When a V_O–H complex near the m-HfO₂(001)/a-SiO₂ interface (located in the monoclinic-phase HfO₂, 0.8 Å off interface #2) is calculated with HISS (remark: one site in one model; includes a wider rearrangement of the stack; not checked against measurements), the Eb(H) at constant q = -1 (vs. free H atom, Eb > 0 means bound) is 3.55 eV and the binding energy (positive if bound) relative to a free H atom (Fermi level at the CBM of monoclinic HfO2) is 3.55 eV.
We ran r2SCAN meta-GGA on the H-decorated V_O near the interface of SiO₂ on the polar faces of 4H-polytype SiC (3.1 Å into the amorphous SiO₂ from interface 1, the Si face (0001) of 4H-SiC against SiO₂) (remark: one site in one model; the passivant doesn't stay bonded at the defect; not checked against measurements) and found that its Eb(H) at constant q = +2 (vs. free H atom, Eb > 0 means bound) is 2.10 eV.